First-principles data

At the WC level, ZnBa2F6 (P-3m1) (remark: doubtful) shows an orientationally averaged effective hole mass (harmonic average) of 3.169 m₀.
At the r2SCAN level, ordered ZnGe0.5Si0.5N2 (I-4) (remark: doubtful) shows an orientationally averaged effective hole mass (harmonic average) of 1.289 m₀.